Calculated properties

Pt4Pd3Al intermetallic [I4/mmm, no. 139], neutral palladium vacancy defect (Vac_Pd) (next to 4 Al and 8 Pt), 32-site supercell, all Δμ = 0 relative to the elemental phases by SG4 (remark: doubtful: it includes the strain energy of another functional's geometry) => energy of formation 1.6 eV
tantalum tin platinum selenide (TaSn2Pt2Se10) [P-3m1, no. 164], neutral interstitial fluorine atom (F_i), 45-site supercell, all Δμ = 0 relative to the elemental phases by rVV10 => energy of formation -3.0 eV
Mg2Al2S2Se3, neutral selenium vacancy defect (Vac_Se) (3-fold site) in a sheet, 36-site supercell, all Δμ = 0 relative to the elemental phases by r2SCAN => energy of formation 4.3 eV
potassium indium hydride (KInH) [R-3m, no. 166], neutral interstitial krypton atom (Kr_i), 24-site supercell, all Δμ = 0 relative to the elemental phases by LAK (remark: doubtful: it includes the strain energy of another functional's geometry) => energy of formation 0.4 eV